Compound	Space group	Case	Theory	Result
WMo<sub>2</sub>S<sub>3</sub>Se<sub>3</sub>	Cm	-	HSE06+D3(BJ)	formation energy from the elements -0.89 eV/atom
Mg<sub>3</sub>Ni<sub>2</sub>PdGa<sub>3</sub>	P-6	+1% uniaxial strain along [11-20]	r²SCAN	N(E) within ~0.2 eV of E<sub>F</sub> 0.433 states/eV per atom; uniaxial stress (+ tensile, − compressive) 1.252 GPa
CaIn<sub>2</sub>Po<sub>4</sub>	I422	-	r²SCAN	formation energy from the elements -0.62 eV/atom
Al7P6Sb	R3m	-	GGA-PBEsol	N(E) within ~0.4 eV of E<sub>F</sub> 0.064 states/eV per atom